crystal	space group	theory	remark	formation energy per atom [eV atom⁻¹]
SnV2S5Te	P3m1	LDA	doubtful: it includes the strain energy of another functional's geometry	-0.58